Simulation summary

We ran r2SCAN+rVV10 on the dimer-reconstructed Si(100)-(2×1) surface, each dimer atom capped by one H, after uptake of 2.5 HCl nm⁻² (lateral cell area of 1.18 nm²) (remark: a rebuilt layer, which a real surface needn't reach; from a provisional projection) and found that its mean ICOHP for H-Si pairs where the added H binds to 1 Si is -6.08 eV and its ⟨ICOBI⟩(H–Si), added H, CN_Si = 1 is 0.94.